Computed values

r2SCAN run on orthorhombic NbV6W intermetallic (space group #38) finished: elastic tensor component C11 = 245 GPa, elastic tensor component C12 = 122 GPa, elastic tensor component C13 = 163 GPa, elastic tensor component C22 = 273 GPa, elastic tensor component C23 = 117 GPa, elastic tensor component C33 = 259 GPa
r2SCAN run on rhombohedral yttrium scandium sulfide (Y3Sc5S8) (space group #166) finished: spectral reflectance R(λ) at 450 nm = 29 %, spectral reflectance R(λ) at 550 nm = 68 %, spectral reflectance R(λ) at 633 nm = 82 %, spectral reflectance R(λ) at 650 nm = 84 %
r2SCAN run on monoclinic strontium iridium phosphide (SrIr3P2) (space group #12) finished: formation energy = -0.73 eV atom⁻¹
r2SCAN run on Zr6PdBi2 (space group P-62m) finished: shortest Zr–Pd bond length = 2.71 Å, shortest Zr–Bi bond length = 3.06 Å
r2SCAN run on orthorhombic thulium aluminum germanide (TmAlGe) (space group #63) finished: imaginary dielectric function ε_2 (interband only) at 3 eV = 20, imaginary dielectric function ε_2 (interband only) at 5 eV = 11
r2SCAN+rVV10 run on monoclinic C7H4NO4Rh (space group #14) finished: carbon 2p occupation number per atom = 2.5, mean energy of the filled carbon 2p states measured from the valence band edge = -6.25 eV, oxygen 2p occupation number per atom = 4.5, mean energy of the filled oxygen 2p states measured from the valence band edge = -6.14 eV
r2SCAN run on tetragonal W3NiRh4 intermetallic (space group #139) finished: 400–700 nm absorption cross section per volume of a sphere in water in the small-particle limit = 7.5 μm²/μm³, 700–1350 nm absorption cross section per volume of a sphere in water in the small-particle limit = 2.9 μm²/μm³
r2SCAN+rVV10 run on Rb2CuTe2 (space group C2/m) finished: tellurium 5p occupation number per atom = 5.0, occupied Te 5p band centre relative to E_F = -1.83 eV
r2SCAN run on rhombohedral V2Co3Ga2 intermetallic (space group #166) finished: J_s = 0.22 T, spin polarization at E_F = 33 %
r2SCAN run on orthorhombic zinc manganese hafnium sulfide (ZnMnHfS4) (space group #74) finished: formation energy = -1.32 eV atom⁻¹
r2SCAN run on rhombohedral Ca2Pd3Pt intermetallic (space group #166) finished: spectral reflectance R(λ) at 450 nm = 48 %, spectral reflectance R(λ) at 550 nm = 55 %, spectral reflectance R(λ) at 633 nm = 64 %, spectral reflectance R(λ) at 650 nm = 66 %
r2SCAN run on monoclinic hafnium nickel phosphide (Hf3Ni7P4) (space group #12) finished: electronic DOS at the Fermi energy = 0.40 per eV per atom